ZrTi₃Sb₂P₂ (P3m1), neutral phosphorus monovacancy (next to 6 Ti), cell size N_atoms = 32 | MN15-L | average DOS within approximately ±0.4 eV of the Fermi level: 0.503 states/eV per atom
CaMgV₄O₁₀ (Amm2) | GGA-PBEsol (remark: doubtful) | electron effective mass: 2.50 m_e
YSc₂Zn (P4/mmm) | r²SCAN+SOC | average DOS within approximately ±0.4 eV of the Fermi level: 1.159 states/eV per atom
HfPtZn (P6̄2m), vanadium substituting for hafnium, 11.1% V substitution | PBEsol+DMFT | largest paramagnetic-state d-shell local moment at long times: 2.409 μ_B | instantaneous d-shell moment (maximum over sites): 2.877 μ_B